| Formula | lab value | Theory | Remark | Result |
|---|---|---|---|---|
| F-43m ZnTe(110) on Immm K2PtS2(011) | - | r2SCAN+rVV10 with HSE06 band edges | - | valence band lineup (ZnTe measured from K2PtS2) -0.318 eV; conduction band lineup (ZnTe measured from K2PtS2) -0.688 eV |
| cubic CdS (110)/rhombohedral TeO3 (11-20) heterojunction | - | r2SCAN+rVV10 with HSE06 band edges | - | valence band lineup (CdS measured from TeO3) 2.43 eV; conduction band lineup (CdS measured from TeO3) 1.40 eV |
| orthorhombic Ba2ZnSb2 (011)/rhombohedral InSe (0001) heterojunction, lattice match 2 | - | r2SCAN+rVV10 with HSE06 band edges | - | valence band lineup (Ba2ZnSb2 measured from InSe) 1.31 eV; conduction band lineup (Ba2ZnSb2 measured from InSe) 0.797 eV |
| tetragonal GeO2 (100)/monoclinic As2Te3 (001) heterojunction | - | r2SCAN+rVV10 with HSE06 band edges | - | valence band lineup (GeO2 measured from As2Te3) -4.20 eV; conduction band lineup (GeO2 measured from As2Te3) -1.12 eV |
| TiO2 (112) (I4_1/amd)/tetragonal Cu2ZnSnS4 (100) heterojunction | the interface of TiO2 with Cu2ZnSnS4: valence band offset 2.1 eV (Cu2ZnSnS4's edge is the higher, film, UPS and XPS) | r2SCAN+rVV10 with HSE06 band edges | - | valence band lineup (TiO2 measured from Cu2ZnSnS4) -2.67 eV; conduction band lineup (TiO2 measured from Cu2ZnSnS4) -0.407 eV |
| Fm-3m AgCl(100) on Fm-3m BaO(100) | - | r2SCAN+rVV10 with HSE06 band edges | - | valence band lineup (AgCl measured from BaO) 0.873 eV; conduction band lineup (AgCl measured from BaO) 0.00493 eV |
| cubic Na2Se (110)/cubic CdTe (110) heterojunction | - | r2SCAN+rVV10 with HSE06 band edges | - | valence band lineup (Na2Se measured from CdTe) -1.19 eV; conduction band lineup (Na2Se measured from CdTe) 0.469 eV |
| cubic ZnS (110)/cubic BN (100) heterojunction, lattice match 2 | - | r2SCAN+rVV10 with HSE06 band edges | - | valence band lineup (ZnS measured from BN) 0.268 eV; conduction band lineup (ZnS measured from BN) -2.12 eV |
| cubic CuI (100)/cubic BaSnO3 (100) heterojunction, lattice match 2 | - | r2SCAN+rVV10 with HSE06 band edges | - | valence band lineup (CuI measured from BaSnO3) 1.53 eV; conduction band lineup (CuI measured from BaSnO3) 1.50 eV |
| cubic CaO (100)/cubic ZnTe (110) heterojunction | - | r2SCAN+rVV10 with HSE06 band edges | - | valence band lineup (CaO measured from ZnTe) -1.79 eV; conduction band lineup (CaO measured from ZnTe) 1.49 eV |
| tetragonal Ba2ZrO4 (001)/cubic Si (100) heterojunction | - | r2SCAN+rVV10 with HSE06 band edges | - | valence band lineup (Ba2ZrO4 measured from Si) -3.33 eV; conduction band lineup (Ba2ZrO4 measured from Si) 0.166 eV |
| cubic CdS (111)A/hexagonal Li3P (0001) heterojunction | - | r2SCAN+rVV10 with HSE06 band edges | - | valence band lineup (CdS measured from Li3P) -1.44 eV; conduction band lineup (CdS measured from Li3P) -0.615 eV |
| hexagonal Sc2O2S (0001)/rhombohedral RbNdSe2 (10-14) heterojunction | - | r2SCAN+rVV10 with HSE06 band edges | 4f levels left out | valence band lineup (Sc2O2S measured from RbNdSe2) -0.689 eV; conduction band lineup (Sc2O2S measured from RbNdSe2) 0.0452 eV |
| tetragonal Sr4As2O (101)/tetragonal SnO2 (101) heterojunction, lattice match 2 | - | r2SCAN+rVV10 with HSE06 band edges | - | valence band lineup (Sr4As2O measured from SnO2) 2.83 eV; conduction band lineup (Sr4As2O measured from SnO2) 1.73 eV |
| cubic InSb (110)/tetragonal SnO2 (100) heterojunction, lattice match 4 | - | r2SCAN+rVV10 with HSE06 band edges | - | valence band lineup (InSb measured from SnO2) 3.27 eV; conduction band lineup (InSb measured from SnO2) 0.502 eV |
| P63/mmc BaNiO3(10-10) on P63/mmc WSe2(0001) | - | r2SCAN+rVV10 with HSE06 band edges | - | valence band lineup (BaNiO3 measured from WSe2) -0.699 eV; conduction band lineup (BaNiO3 measured from WSe2) 1.08 eV |